| Crystal | Space group | System | Method | Remark | Result | lab value |
|---|---|---|---|---|---|---|
| PtSn$_{2}$S$_{4}$Se$_{2}$ | - | atomically thin sheet, -0.8% in-plane biaxial strain | PBE | - | lowest ω$_{opt}$(Γ) (< 0 if imaginary) 53.29 cm^-1 | - |
| rock-salt ZrN | Fm-3m | - | PBE | - | C44 119.9 GPa; Poisson's ratio from the Hill-averaged bulk and shear moduli 0.251; polycrystalline P-wave velocity 7.941 km s⁻¹; polycrystalline transverse sound velocity 4.581 km s⁻¹; Θ$_{D}$ (elastic) 656.6 K | C44 138 GPa (rock salt), Poisson's ratio 0.25, Debye temperature 515 K (B1, calorimetric, computed per mole of metal atoms only, low-temperature specific heat) |
| SnGe$_{2}$O$_{6}$ | C2/c, #15 | - | LDA | - | theoretical electronic band gap 2.2 eV | - |
| thorium diantimonide | P4/nmm, #129 | - | PBEsol | without LO-TO splitting | highest optical phonon frequency at Γ 145 cm^-1 | - |
| VTiO$_{4}$ | Pnc2, #30 | - | PBEsol | - | enthalpy of formation -2.8 eV/atom | - |
| ordered Mg$_{0.5}$Cd$_{0.25}$Zn$_{0.25}$O | P4/mmm, #123 | - | MACE-MPA-0 (machine-learned potential) | without LO-TO splitting | highest optical phonon frequency at Γ 535 cm^-1 | - |
| ordered In$_{0.25}$Ga$_{0.75}$P$_{0.5}$As$_{0.5}$ | Amm2, #38 | - | PBE+D3(BJ) | - | enthalpy of formation -0.3 eV/atom | - |
| ScGe$_{2}$NbO$_{6}$ | Amm2, #38 | (001)-plane biaxial strain: -3% | PBE | - | distance from niobium to the furthest atom in its first coordination sphere 1.974 Å; strain along the (001) plane normal 3.728 % | - |
| Sn5C3Ge2 | P3m1 | - | SCAN | - | theoretical electronic band gap 0.0 eV | - |
| Ni$_{3}$Co$_{3}$Fe$_{2}$ | R$\bar{3}$m, #166 | - | PET-OMat-S (machine-learned potential) | without LO-TO splitting | highest optical phonon frequency at Γ 247 cm^-1 | - |
| TaScBa$_{2}$O$_{6}$ | P4/mmm, #123 | - | PBEsol | doubtful | harmonic mean of the directional hole effective masses 1.668 m0 | - |
| CsCl-type HgLi | - | - | PBEsol | - | density of electronic states g(E) within roughly 0.2 eV on either side of the Fermi level 0.312 states/eV per atom; average band velocity magnitude at E$_{F}$ 11.62 10⁵ m/s | - |
| cuprite-type aurous oxide | - | - | PBEsol | - | polycrystalline P-wave velocity 3.034 km s⁻¹; polycrystalline transverse sound velocity 0.427 km s⁻¹; Θ$_{D}$ (elastic) 56.44 K | - |
| ordered PbTe$_{0.5}$S$_{0.5}$ | P4/mmm, #123 | - | PBE | - | theoretical electronic band gap 0.0 eV | - |
| ordered Sc$_{0.25}$Ga$_{0.5}$Al$_{0.25}$N | Pm, #6 | - | PET-OMAD-S+D3(BJ) (machine-learned potential) | - | Voigt–Reuss–Hill shear modulus 78.07 GPa; Hill Young's modulus E$_{H}$ 204.3 GPa | - |
| Ti$_{3}$CN$_{2}$ | P$\bar{3}$m1, #164 | (0001)-plane biaxial strain: +0.8% | PBE | - | atomic volume 10 Å3/atom | - |
| VMoN2 | P3m1 | -0.5% biaxial strain in the (0001) plane | MACE-MPA-0 (machine-learned potential) | - | ΔE vs. the undeformed cell 0.953 meV/atom; average in-plane stress (tensile positive) -3.240 GPa | - |
| Ge$_{5}$Si$_{2}$C$_{3}$ | R3m, #160 | under +3.6% shear between [0001] and [11$\bar{2}$0] | r2SCAN | - | density of electronic states g(E) within roughly 0.2 eV on either side of the Fermi level 0.163 states/eV per atom | - |
| ordered Ga$_{0.8}$Al$_{0.2}$As | Imm2, #44 | - | SevenNet-0 (machine-learned potential) | without LO-TO splitting | highest optical phonon frequency at Γ 307 cm^-1 | - |
| WVO4 | Cmmm | spins ferromagnetic | vdW-DF2 | - | net spin moment 0.4 Bohr magnetons per atom | - |
| WIr3O8 | C2/m | -0.75% biaxial strain in the (100) plane | PBEsol | - | lattice parameter a 9.248 Å; cell length b 6.224 Å; unit cell dimension c 4.484 Å; calculated density 11.43 g/cc; nearest-neighbor distance averaged over all atoms 1.959 Å; shortest O nearest-neighbour distance 1.947 Å | - |
| B2PSb | R3m | - | PBEsol | - | theoretical min. direct gap 1.497 eV | - |
| Sc$_{2}$InN$_{3}$ | Immm, #71 | using the YSc$_{2}$N$_{3}$ cell parameters | PET-MAD-S 1.6+D3(BJ) (machine-learned potential) | - | Voigt–Reuss–Hill shear modulus 109.8 GPa; Hill Young's modulus E$_{H}$ 268.5 GPa | - |
| Sr2ZrTiO6 | Amm2 | at 4 GPa | PBEsol | - | lattice parameter a 7.892 Å; cell length b 5.681 Å; unit cell dimension c 5.724 Å; calculated density 5.310 g/cc; nearest-neighbor distance averaged over all atoms 2.058 Å; shortest Zr nearest-neighbour distance 1.989 Å | - |
| 2H-gallium(III) antimonide | - | - | PBEsol | - | nearest-neighbor distance averaged over all atoms 2.643 Å; lattice parameter a 4.308 Å; unit cell dimension c 7.098 Å; ⟨d$_{NN}$⟩ (Ga site, 4-fold coordination) 2.646 Å | - |
| PbCsBr$_{2}$Cl | P4/mmm, #123 | (100)-plane biaxial strain: -1.6% | WC | - | theoretical electronic band gap 1.3 eV | unstrained PbCsBr2Cl (phase not stated): band gap 2.57 eV (polycrystal) |
| W4AlS8 | F-43m | - | PET-OMat-S (machine-learned potential) | - | lowest ω$_{opt}$(Γ) (< 0 if imaginary) 98.40 cm^-1 | - |
| ordered Hf$_{0.5}$Zr$_{0.5}$O$_{2}$ | - | atomically thin sheet, -1% in-plane uniaxial strain perpendicular to the shortest lattice vector | PBEsol | - | IP 7.9 eV | - |
| TaSi$_{3}$C$_{2}$Ge$_{2}$ | Cmm2, #35 | - | r2SCAN | - | atomic volume 16 Å3/atom | - |
| SrBaAsI | R3m, #160 | - | PBE | - | m$_{e}$* 0.43 m0 | - |
| chalcopyrite magnesium silicon nitride | - | - | PET-OMAD-S (machine-learned potential) | - | atomic volume 11 Å3/atom | - |
| hafnium(IV) telluride | P$\bar{3}$m1, #164 | uniaxial [1$\bar{1}$00] strain of -4.5% | r2SCAN+rVV10 | - | theoretical electronic band gap 0.0 eV | - |